Calculations on Ca3La6BC2Ga3 in C2/m with MACE-MPA-0 (machine-learned potential) yield an enthalpy of formation of -0.18 eV atom⁻¹. With SevenNet-0 (machine-learned potential), we obtain for CsVCl6 in C2/m (remark: without LO-TO splitting) a highest optical phonon frequency at Γ of 331 1/cm. With DD-r2SCANH, we obtain for SrZrN2 in #122 a theoretical min. direct gap of 3.816 eV. With PET-MAD-S 1.6 (machine-learned potential), we obtain for AuCu3Sn4 in C2/m (-2.4% biaxial strain in the (100) plane) a strain energy E_s of 10.88 meV atom⁻¹ and a half-trace of the in-plane stress tensor (compression negative) of -3.664 GPa.